{"formula": "ZrGa on GaN(0001)", "xc": "r2SCAN with HSE06 band edges", "remark": "this method failed its lab check", "n-type Schottky barrier [eV]": 0.71, "p-type Schottky barrier [eV]": 2.44}
{"formula": "P42/mnm TaO2(110) on I41/a SrAu2O4(112)", "xc": "r2SCAN+rVV10 with HSE06 band edges", "remark": "this method failed a lab check: a barrier's change between two metals on one substrate", "n-type Schottky barrier [eV]": 1.61, "p-type Schottky barrier [eV]": 1.52}
{"formula": "amorphous SiO₂/largely crystalline HfO₂ stack with an P–U oxide layer, 50% P and 50% U", "xc": "DFT (r2SCAN)", "remark": "a learned potential made the glass", "V_th shift [V]": -0.467, "increase in total thickness (Δd) [Å]": 4.075, "energy relative to the crystalline oxide, normalised per cation [eV]": -0.340}
{"formula": "Th₂N₂Te(101)/vanadium pentoxide (001)", "xc": "r2SCAN+rVV10 with HSE06 band edges", "band offset VBM(Th₂N₂Te) − VBM(V₂O₅) [eV]": 2.68, "band offset CBM(Th₂N₂Te) − CBM(V₂O₅) [eV]": 1.90}
{"formula": "RbNdS₂(10-14)/gallium antimonide (110)", "xc": "r2SCAN+rVV10 with HSE06 band edges", "remark": "4f levels left out", "band offset VBM(RbNdS₂) − VBM(GaSb) [eV]": -1.85, "band offset CBM(RbNdS₂) − CBM(GaSb) [eV]": 0.61}
{"formula": "ruthenium/InGaP₂(110) contact", "xc": "DFT (r2SCAN)", "γ_int [J m⁻²]": 0.86}
{"formula": "palladium(111)/magnesium tungstate (010) (wolframite structure) interface", "xc": "r2SCAN+rVV10", "remark": "this method failed a lab check: a work of adhesion's change between two substrates", "interfacial work of separation [J m⁻²]": 0.86, "W_ad (capped at 2γ_metal) [J m⁻²]": 0.86, "contact angle (CA) [°]": 123}
{"formula": "Zn replacing Al or Ga at the interface of Al₀.₂₅Ga₀.₇₅As grown on GaAs(001)", "case": "1.56×10¹⁴ atoms/cm²", "xc": "DFT (r2SCAN)", "dopant energy at the interface relative to that in bulk GaAs [eV]": 0.02, "dopant energy at the interface relative to that in bulk Al₀.₂₅Ga₀.₇₅As [eV]": -0.05, "impurity energy difference (Al₀.₂₅Ga₀.₇₅As bulk minus GaAs bulk) [eV]": 0.07}